Calculated properties

DFT-r2SCAN predicts that half-Heusler ScNiSb (space group F-43m) has a scandium phonon band centre of 223 cm⁻¹, a nickel phonon band centre of 183 cm⁻¹ and an antimony phonon band centre of 146 cm⁻¹. DFT-r2SCAN predicts that Mg2RhIrO6 (space group R3) has a magnesium phonon band centre of 325 cm⁻¹, a rhodium phonon band centre of 240 cm⁻¹, an iridium phonon band centre of 192 cm⁻¹ and an oxygen phonon band centre of 458 cm⁻¹. r2SCAN+rVV10 predicts that bis(guanidinium) hexafluorosilicate (space group C2/m) has a silicon phonon band centre of 556 cm⁻¹, a carbon phonon band centre of 1013 cm⁻¹, a nitrogen phonon band centre of 661 cm⁻¹, a hydrogen phonon band centre of 1730 cm⁻¹ and a fluorine phonon band centre of 341 cm⁻¹. r2SCAN+rVV10 predicts that CaYAgTe2Se (space group Cmcm) has a silver phonon band centre of 89 cm⁻¹, a calcium phonon band centre of 120 cm⁻¹, an yttrium phonon band centre of 126 cm⁻¹, a tellurium phonon band centre of 100 cm⁻¹ and a selenium phonon band centre of 134 cm⁻¹. DFT-r2SCAN gives KRhF6 (space group R-3) a potassium phonon band centre of 99 cm⁻¹, a rhodium phonon band centre of 285 cm⁻¹ and a fluorine phonon band centre of 299 cm⁻¹. r2SCAN+U gives ZnAlVO4 (space group Imma) a zinc phonon band centre of 191 cm⁻¹, an aluminum phonon band centre of 406 cm⁻¹, a vanadium phonon band centre of 315 cm⁻¹ and an oxygen phonon band centre of 488 cm⁻¹. DFT-r2SCAN predicts that InGaS2 (space group I4/mcm) has a mean phonon frequency of 185 cm⁻¹, a ΘD from the first moment of the phonon DOS of 356 K, a largest phonon band gap of 71 cm⁻¹, a ZPVE of 34.5 meV atom⁻¹ and a specific heat at constant volume at 298 K of 0.368 J/(g K). DFT-r2SCAN gives NaZnHSe (space group R-3m) a sodium phonon band centre of 134 cm⁻¹, a zinc phonon band centre of 139 cm⁻¹, a hydrogen phonon band centre of 963 cm⁻¹ and a selenium phonon band centre of 138 cm⁻¹. r2SCAN+rVV10 gives Ba2WS5 (space group I4mm) a barium phonon band centre of 75 cm⁻¹, a tungsten phonon band centre of 138 cm⁻¹ and a sulfur phonon band centre of 228 cm⁻¹. r2SCAN+rVV10 predicts that Tl2MnHf2Se6 (space group C2/m) has a thallium phonon band centre of 43 cm⁻¹, a manganese phonon band centre of 123 cm⁻¹, a hafnium phonon band centre of 101 cm⁻¹ and a selenium phonon band centre of 141 cm⁻¹. r2SCAN+rVV10 predicts that Ba2HOAt (space group C2/m) has a barium phonon band centre of 94 cm⁻¹, an oxygen phonon band centre of 285 cm⁻¹, a hydrogen phonon band centre of 805 cm⁻¹ and an astatine phonon band centre of 48 cm⁻¹. DFT-r2SCAN predicts that WRu3 (space group Pmmn) has a tungsten phonon band centre of 127 cm⁻¹ and a ruthenium phonon band centre of 186 cm⁻¹. DFT-r2SCAN predicts that ScV3O9 (space group C2/c) has a scandium phonon band centre of 254 cm⁻¹, a vanadium phonon band centre of 416 cm⁻¹ and an oxygen phonon band centre of 418 cm⁻¹. DFT-r2SCAN predicts that Na2MgGeO4 (space group Pc) has a sodium phonon band centre of 206 cm⁻¹, a magnesium phonon band centre of 366 cm⁻¹, a germanium phonon band centre of 297 cm⁻¹ and an oxygen phonon band centre of 448 cm⁻¹. DFT-r2SCAN gives ZrCuSn2 (space group P4/nmm) a zirconium phonon band centre of 145 cm⁻¹, a copper phonon band centre of 133 cm⁻¹ and a tin phonon band centre of 125 cm⁻¹. DFT-r2SCAN gives Li2AlO(BO3) (space group P2_1/c) a lithium phonon band centre of 416 cm⁻¹, an aluminum phonon band centre of 485 cm⁻¹, a boron phonon band centre of 902 cm⁻¹ and an oxygen phonon band centre of 506 cm⁻¹. r2SCAN+U predicts that Ag2CuMnO4 (space group P2/m) has a silver phonon band centre of 120 cm⁻¹, a copper phonon band centre of 208 cm⁻¹, a manganese phonon band centre of 328 cm⁻¹ and an oxygen phonon band centre of 452 cm⁻¹. DFT-r2SCAN gives monoclinic terbium oxide hydroxide a terbium phonon band centre of 147 cm⁻¹, an oxygen phonon band centre of 400 cm⁻¹ and a hydrogen phonon band centre of 1575 cm⁻¹. DFT-r2SCAN predicts that Ag6MgF8 (space group R-3) has a silver phonon band centre of 85 cm⁻¹, a magnesium phonon band centre of 348 cm⁻¹ and a fluorine phonon band centre of 231 cm⁻¹. r2SCAN+rVV10 predicts that stannic selenide (space group R-3m) has a tin phonon band centre of 130 cm⁻¹ and a selenium phonon band centre of 141 cm⁻¹. DFT-r2SCAN gives Ag2As2O7 (space group Fd-3m) a mean phonon frequency of 361 cm⁻¹, a ΘD from the first moment of the phonon DOS of 692 K, a largest phonon band gap of 0 cm⁻¹, a ZPVE of 67.1 meV atom⁻¹ and a specific heat at constant volume at 298 K of 0.438 J/(g K). r2SCAN+U+rVV10 gives CsWCl6 (space group C2/c) a cesium phonon band centre of 56 cm⁻¹, a tungsten phonon band centre of 135 cm⁻¹ and a chlorine phonon band centre of 181 cm⁻¹. DFT-r2SCAN predicts that SrZnV2O7 (space group P21/c) has a strontium phonon band centre of 131 cm⁻¹, a zinc phonon band centre of 171 cm⁻¹, a vanadium phonon band centre of 413 cm⁻¹ and an oxygen phonon band centre of 430 cm⁻¹. DFT-r2SCAN predicts that Li3Ca2USe6 (space group C2/m) has a lithium phonon band centre of 188 cm⁻¹, a calcium phonon band centre of 182 cm⁻¹, a uranium phonon band centre of 112 cm⁻¹ and a selenium phonon band centre of 127 cm⁻¹. DFT-r2SCAN predicts that Ba2Lu2O5 (space group Ima2) has a barium phonon band centre of 104 cm⁻¹, a lutetium phonon band centre of 140 cm⁻¹ and an oxygen phonon band centre of 350 cm⁻¹. DFT-r2SCAN predicts that La4Ge3S12 (space group R3c) has a lanthanum phonon band centre of 98 cm⁻¹, a germanium phonon band centre of 211 cm⁻¹ and a sulfur phonon band centre of 232 cm⁻¹. DFT-r2SCAN predicts that OsTe2 (space group Pa-3) has an osmium phonon band centre of 148 cm⁻¹ and a tellurium phonon band centre of 163 cm⁻¹. DFT-r2SCAN predicts that ZnRhF7 (space group Imma) has a zinc phonon band centre of 184 cm⁻¹, a rhodium phonon band centre of 285 cm⁻¹ and a fluorine phonon band centre of 313 cm⁻¹. DFT-r2SCAN gives LiZn(CO3)(OH) (space group Pmn2_1) a lithium phonon band centre of 409 cm⁻¹, a zinc phonon band centre of 177 cm⁻¹, a hydrogen phonon band centre of 1716 cm⁻¹, a carbon phonon band centre of 1012 cm⁻¹ and an oxygen phonon band centre of 496 cm⁻¹. r2SCAN+rVV10 gives TlTbTe2 (space group R-3m) a thallium phonon band centre of 44 cm⁻¹, a terbium phonon band centre of 94 cm⁻¹ and a tellurium phonon band centre of 95 cm⁻¹. DFT-r2SCAN gives SrMg3TiN4 (space group Cm) a strontium phonon band centre of 121 cm⁻¹, a magnesium phonon band centre of 336 cm⁻¹, a titanium phonon band centre of 349 cm⁻¹ and a nitrogen phonon band centre of 479 cm⁻¹. r2SCAN+rVV10 predicts that emplectite BiCuS2 has a bismuth phonon band centre of 77 cm⁻¹, a copper phonon band centre of 116 cm⁻¹ and a sulfur phonon band centre of 238 cm⁻¹.